C7H5N3S6 (No. 2); r²SCAN+D3(BJ) (remark: doubtful); CBM effective mass 1.57 m0
ZnCd2Mg2Se5 (No. 160); DFT-r2SCAN; CBM effective mass 0.23 m0
tungsten(VI) oxide (No. 113), uniaxially strained by -0.8% along [001]; LAK (remark: doubtful); CBM effective mass 0.41 m0 [experiment: unstrained WO3 (P21/c): electron mass = 0.9 m_e (298 K, approximate value)]
CdPbS2 (No. 156); DFT-PBEsol; CBM effective mass 0.39 m0
boron nitride (No. 42), strained +3% in shear between [100] and [010]; rev-vdW-DF2; CBM effective mass 0.47 m0
SnSeO5 (No. 15), under 6 GPa; DFT-PBEsol; CBM effective mass 0.44 m0
Sr2MoO5 (I4mm); DFT-PBEsol; CBM effective mass 3.38 m0
SbCl5 (P21/c), at 4 GPa; DFT (LDA); CBM effective mass 1.64 m0
Fr2TeCl6 (Fm-3m), +2.4% biaxial strain in the (110) plane; MGGAC (remark: doubtful); CBM effective mass 0.92 m0
C4H6O2S2 (P-1); HSE06+D3 (remark: doubtful); CBM effective mass 3.78 m0
B6As5Sb (No. 8), +2% biaxial (001) strain at constant perpendicular cell length; DFT-r2SCAN; CBM effective mass 0.29 m0
CaB4O7 (Cmcm), +1.2% biaxial strain in the (001) plane; DFT-PBEsol; CBM effective mass 0.71 m0
PbSbF5 (No. 9); vdW-DF-C09; CBM effective mass 1.29 m0
helium (No. 225), under 4.5 GPa; revTPSS; CBM effective mass 0.86 m0
LiRbGeF6 (No. 149); DFT-HSE06; CBM effective mass 0.63 m0
In2Si2O7 (C2/m); AK13; CBM effective mass 0.47 m0